Calculated properties

Within MACE-MPA-0 (machine-learned potential), Ti₂TaSi₃ (Pmmm, orthorhombic) (remark: without LO-TO splitting) is found to have a highest zone-center phonon of 320 cm-1.
ordered Sr₀.₅Ca₀.₅S₃ (P-4, tetragonal) was studied in DFT (PBEsol) (remark: without LO-TO splitting), where its highest zone-center phonon equals 449 cm-1.
AgIn₄AlSe₈ (P-42m, tetragonal) was studied in optB88-vdW (remark: without LO-TO splitting), where its highest zone-center phonon equals 343 cm-1.
La₃SbBiAs (C2/c, monoclinic) (at 1.5 GPa) was studied in r2SCAN meta-GGA (remark: without LO-TO splitting), where its highest zone-center phonon equals 154 cm-1.
Within DFT (PBEsol), Rb₂TeO₂F₄ (I4/m, tetragonal) (uniaxial strain ε = -0.8% along [001]) (remark: without LO-TO splitting) is found to have a highest zone-center phonon of 806 cm-1.
Ti₅Pd (Cmmm, orthorhombic) (uniaxial strain ε = +3% along [100]) was studied in r2SCAN meta-GGA (remark: without LO-TO splitting), where its highest zone-center phonon equals 263 cm-1.
ordered In₀.₇₅Ga₀.₂₅Se₀.₅S₀.₅ (R3m, rhombohedral) was studied in HSE06+D3(BJ) (remark: without LO-TO splitting), where its highest zone-center phonon equals 302 cm-1.
Within r2SCAN+D3(BJ)-ATM, Ca5Se4Te (I4/m) (-3% biaxial strain in the (001) plane, other dimensions held) (remark: without LO-TO splitting) is found to have a highest zone-center phonon of 249 cm-1.